With r²SCAN+rVV10, we obtain for a β-Ga$_{2}$O$_{3}$($\bar{2}$01) slab in vacuum (6 cation layers, bulk space group C2/m) (indexed on a 12.2 × 3.0 × 5.8 Å cell, at -2% biaxial strain, bare) (remark: this method missed its lab check) an interlayer relaxation between cation layers 1 and 2 relative to the bulk (numbered from the surface, averaged over both faces) of -28.0 %, an interlayer relaxation between cation layers 2 and 3 relative to the bulk (numbered from the surface, averaged over both faces) of 6.2 % and an interlayer relaxation between cation layers 3 and 4 relative to the bulk (numbered from the surface, averaged over both faces) of -0.6 %.
With r²SCAN+rVV10, we obtain for a wurtzite GaN (0001) slab model (space group P63mc, 4 cation layers, no substrate) (bare, faces named by its polarization as cut) (remark: this method missed its lab check; the film left that phase as it relaxed, and what it became depends on the search) a percent change in the distance between cation planes 1 and 2 with respect to the bulk (counting from the positively polarized surface) of -5.8 %, a percent change in the distance between cation planes 2 and 3 with respect to the bulk (counting from the positively polarized surface) of -2.1 % and a percent change in the distance between cation planes 3 and 4 with respect to the bulk (counting from the positively polarized surface) of -5.7 %.
With r²SCAN+rVV10, we obtain for a freestanding Hf$_{0.5}$Zr$_{0.5}$O$_{2}$ membrane with (101) faces and 6 cation layers, derived from the tetragonal P42/nmc polymorph (indexed on a 3.6 × 3.6 × 5.2 Å cell, Hf and Zr in alternate planes, bare) (remark: this method missed its lab check) an interlayer relaxation between cation layers 1 and 2 relative to the bulk (numbered from the surface, averaged over both faces) of -1.9 %, an interlayer relaxation between cation layers 2 and 3 relative to the bulk (numbered from the surface, averaged over both faces) of -0.2 % and an interlayer relaxation between cation layers 3 and 4 relative to the bulk (numbered from the surface, averaged over both faces) of -0.2 %.
With r²SCAN+rVV10, we obtain for a free-standing (-111) film of 5 cation layers cut from monoclinic (P21/c) HfO2 (with 2 × (O replaced by 2 F) on each face per 44 Å² cell) (remark: not checked against measurements) an interlayer relaxation between cation layers 1 and 2 relative to the bulk (numbered from the surface, averaged over both faces) of 0.2 % and an interlayer relaxation between cation layers 2 and 3 relative to the bulk (numbered from the surface, averaged over both faces) of 0.1 %.
Calculations on a free-standing slab model of the anatase (I41/amd) TiO$_{2}$ (112) surface containing 6 cation layers (at -2% biaxial strain, bare) with r²SCAN+rVV10 (remark: this method missed its lab check) yield an interlayer relaxation between cation layers 1 and 2 relative to the bulk (numbered from the surface, averaged over both faces) of -2.0 %, an interlayer relaxation between cation layers 2 and 3 relative to the bulk (numbered from the surface, averaged over both faces) of -0.4 % and an interlayer relaxation between cation layers 3 and 4 relative to the bulk (numbered from the surface, averaged over both faces) of -0.6 %.
Calculations on an isolated slab with 5 metal-atom layers built from bulk non-polar Pbcn ZrO$_{2}$ in the (111) orientation (indexed on a 5.0 × 5.6 × 5.2 Å cell, with 1 HF taken up on each face per 48 Å² cell) with r²SCAN+rVV10 (remark: not checked against measurements; the Pbcn crystal isn't quite a minimum; it may have no barrier to the lower form; only metastable) yield an interlayer relaxation between cation layers 1 and 2 relative to the bulk (numbered from the surface, averaged over both faces) of 0.3 % and an interlayer relaxation between cation layers 2 and 3 relative to the bulk (numbered from the surface, averaged over both faces) of 0.8 %.
With r²SCAN+rVV10, we obtain for a free-standing (101) film of 6 cation layers cut from rutile (P42/mnm) GeO2 (at +2% biaxial strain, bare) (remark: this method missed its lab check) an interlayer relaxation between cation layers 1 and 2 relative to the bulk (numbered from the surface, averaged over both faces) of -0.5 %, an interlayer relaxation between cation layers 2 and 3 relative to the bulk (numbered from the surface, averaged over both faces) of 0.1 % and an interlayer relaxation between cation layers 3 and 4 relative to the bulk (numbered from the surface, averaged over both faces) of 0.5 %.
Calculations on an unsupported (100) nanosheet of 8 cation layers taken from cubic rock-salt MgO (Fm-3m) (bare) with r²SCAN+rVV10 (remark: this method missed its lab check) yield an interlayer relaxation between cation layers 1 and 2 relative to the bulk (numbered from the surface, averaged over both faces) of -1.1 %, an interlayer relaxation between cation layers 2 and 3 relative to the bulk (numbered from the surface, averaged over both faces) of 0.1 %, an interlayer relaxation between cation layers 3 and 4 relative to the bulk (numbered from the surface, averaged over both faces) of -0.2 % and an interlayer relaxation between cation layers 4 and 5 relative to the bulk (numbered from the surface, averaged over both faces) of -0.1 %.
Calculations on a freestanding (0001)-oriented α-Al$_{2}$O$_{3}$ (corundum structure, R$\bar{3}$c) film 8 cation layers thick (indexed on a 4.8 × 4.8 × 13.0 Å cell, with 3 H2O taken up on each face per 20 Å² cell) with r²SCAN+rVV10 (remark: not checked against measurements) yield an interlayer relaxation between cation layers 1 and 2 relative to the bulk (numbered from the surface, averaged over both faces) of -3.2 %, an interlayer relaxation between cation layers 2 and 3 relative to the bulk (numbered from the surface, averaged over both faces) of 3.1 %, an interlayer relaxation between cation layers 3 and 4 relative to the bulk (numbered from the surface, averaged over both faces) of -0.4 % and an interlayer relaxation between cation layers 4 and 5 relative to the bulk (numbered from the surface, averaged over both faces) of -0.1 %.